{"compound": "Nb3Co2NiSi3", "space_group": "P3m1", "method": "TM", "reflectance at 589 nm [%]": 52.67, "refractive index at 589 nm": 4.983, "extinction coefficient at 589 nm": 2.514, "refractive index at 193 nm": 1.470, "extinction coefficient at 193 nm": 2.618}
{"compound": "CoMn2Ni3W6", "space_group": "P4mm", "system": "at the lattice parameters of Fe6CoMn2Ni3", "method": "PBEsol", "reflectance at 589 nm [%]": 65.16, "refractive index at 589 nm": 3.711, "extinction coefficient at 589 nm": 4.518, "refractive index at 193 nm": 1.898, "extinction coefficient at 193 nm": 3.341}
{"compound": "cubic MoO3Pb", "method": "PBEsol", "reflectance at 589 nm [%]": 59.92, "refractive index at 589 nm": 0.935, "extinction coefficient at 589 nm": 2.364, "refractive index at 193 nm": 2.693, "extinction coefficient at 193 nm": 1.733}
{"compound": "CuNbSe3", "space_group": "R-3", "method": "r2SCAN", "reflectance at 589 nm [%]": 43.12, "extinction coefficient at 589 nm": 2.302, "refractive index at 193 nm": 1.852, "extinction coefficient at 193 nm": 1.644}
{"compound": "CV2", "space_group": "Pnma", "method": "OFR2", "reflectance at 589 nm [%]": 56.59, "refractive index at 589 nm": 3.921, "extinction coefficient at 589 nm": 3.452, "refractive index at 193 nm": 1.674, "extinction coefficient at 193 nm": 2.659}
{"compound": "Cu2MgPd3", "space_group": "P-3m1", "system": "(10-10)-plane biaxial strain: +3%", "method": "AM05", "reflectance at 589 nm [%]": 60.53, "refractive index at 589 nm": 2.277, "extinction coefficient at 589 nm": 3.513, "refractive index at 193 nm": 1.117, "extinction coefficient at 193 nm": 1.308}
{"compound": "K2PdSe2", "space_group": "Cmc21", "system": "on the lattice of K2PdS2", "method": "HSE06", "remark": "doubtful", "reflectance at 589 nm [%]": 20.73, "extinction coefficient at 589 nm": 0.000}
{"compound": "Al2AsBa4Ge2P", "space_group": "Pm", "method": "LDA", "remark": "doubtful", "reflectance at 589 nm [%]": 42.23, "refractive index at 589 nm": 3.151, "extinction coefficient at 589 nm": 2.141, "refractive index at 193 nm": 1.040}
{"compound": "gamma-O2Te", "system": "under uniaxial strain of -2% in the [001] direction", "method": "HSE06+BSE", "reflectance at 589 nm [%]": 16.47, "refractive index at 589 nm": 2.366, "experiment": "unstrained O2Te (P41212): refractive index = 2.35"}
{"compound": "GeIr2SiSr2", "space_group": "P4mm", "method": "LDA", "remark": "doubtful: it relaxed to a cell whose proportions differ from the given one's by over 8%", "reflectance at 589 nm [%]": 42.78, "refractive index at 589 nm": 2.444, "extinction coefficient at 589 nm": 2.286, "refractive index at 193 nm": 1.525, "extinction coefficient at 193 nm": 1.693}
{"compound": "CdSeSnTe", "space_group": "Pmmm", "system": "P = 2 GPa", "method": "r2SCAN", "reflectance at 589 nm [%]": 48.40, "refractive index at 589 nm": 2.879, "extinction coefficient at 589 nm": 2.697, "refractive index at 193 nm": 1.195, "extinction coefficient at 193 nm": 1.658}
{"compound": "Cr2N4TiV", "space_group": "Pmm2", "system": "P = 4.5 GPa", "method": "PBEsol", "remark": "doubtful: two programs disagree under PBEsol", "reflectance at 589 nm [%]": 57.04, "extinction coefficient at 589 nm": 3.362, "extinction coefficient at 193 nm": 1.961}
{"compound": "As2SiSn", "space_group": "I-42d", "method": "PBEsol", "reflectance at 589 nm [%]": 60.39, "refractive index at 589 nm": 3.998, "extinction coefficient at 589 nm": 3.924, "refractive index at 193 nm": 0.870, "extinction coefficient at 193 nm": 2.373}
{"compound": "Al6NbTi", "space_group": "Cmme", "method": "rev-vdW-DF2", "reflectance at 589 nm [%]": 51.49, "refractive index at 589 nm": 4.634, "extinction coefficient at 589 nm": 2.543, "refractive index at 193 nm": 0.842, "extinction coefficient at 193 nm": 3.189}
{"compound": "Mo4TaW5", "space_group": "P4/mmm", "system": "(001)-plane biaxial strain: -1.5%", "method": "r2SCAN", "reflectance at 589 nm [%]": 58.90, "refractive index at 589 nm": 3.575, "extinction coefficient at 589 nm": 3.723, "refractive index at 193 nm": 1.322, "extinction coefficient at 193 nm": 3.511}
{"compound": "TaNbRh6", "space_group": "P4/mmm", "system": "-4.5% biaxial strain in the (001) plane", "method": "MS1", "reflectance at 589 nm [%]": 61.16, "extinction coefficient at 589 nm": 3.862, "refractive index at 193 nm": 0.900, "extinction coefficient at 193 nm": 2.641}
{"compound": "Ca3O12Sr", "space_group": "C2", "method": "r2SCAN", "reflectance at 589 nm [%]": 8.399, "refractive index at 589 nm": 1.816, "extinction coefficient at 589 nm": 0.000, "refractive index at 193 nm": 1.732, "extinction coefficient at 193 nm": 0.320}
{"compound": "Ba3In2O6", "space_group": "I4/mmm", "system": "-1.6% biaxial strain in the (001) plane", "method": "SCAN0", "remark": "doubtful", "reflectance at 589 nm [%]": 10.04}
{"compound": "CuGeNS", "space_group": "R3m", "method": "PBEsol", "reflectance at 589 nm [%]": 47.38, "extinction coefficient at 589 nm": 2.594, "refractive index at 193 nm": 1.234}
{"compound": "OTi2Zr2", "space_group": "P4/mmm", "method": "OFR2", "reflectance at 589 nm [%]": 60.21, "refractive index at 589 nm": 3.179, "extinction coefficient at 589 nm": 3.807, "refractive index at 193 nm": 1.076, "extinction coefficient at 193 nm": 1.853}
{"compound": "Bi2GaLaO6", "space_group": "R3", "system": "at the lattice parameters of Bi2LaAlO6", "method": "HSE06+BSE", "reflectance at 589 nm [%]": 19.57, "refractive index at 589 nm": 2.587}
{"compound": "C3Ge7Si2", "space_group": "P3m1", "method": "OFR2", "reflectance at 589 nm [%]": 33.33, "refractive index at 589 nm": 3.700, "extinction coefficient at 589 nm": 0.328, "refractive index at 193 nm": 1.545, "extinction coefficient at 193 nm": 2.887}
{"compound": "SrO", "space_group": "P63/mmc", "system": "-2% biaxial strain in the (11-20) plane", "method": "SCAN", "reflectance at 589 nm [%]": 10.92, "refractive index at 589 nm": 1.987, "extinction coefficient at 589 nm": 0.000, "refractive index at 193 nm": 1.880, "extinction coefficient at 193 nm": 1.118, "experiment": "unstrained SrO (rock-salt, Fm-3m): refractive index = 1.856 (at 656 nm)"}
{"compound": "Co5Pt4Ti", "space_group": "P4/mmm", "method": "r2SCAN", "reflectance at 589 nm [%]": 61.24, "refractive index at 589 nm": 2.708, "extinction coefficient at 589 nm": 3.768, "refractive index at 193 nm": 1.318, "extinction coefficient at 193 nm": 1.962}